DFT results

With DFT-r2SCAN, we obtain for tetragonal Sc2Rh5AlB2 (space group P4/mbm, #127) a Sc 3d partial density of states at the Fermi level per eV per Sc atom of 0.28, a Rh 4d partial density of states at the Fermi level per eV per Rh atom of 0.24, an Al 3p partial density of states at the Fermi level per eV per Al atom of 0.12 and a B 2p partial density of states at the Fermi level per eV per B atom of 0.16.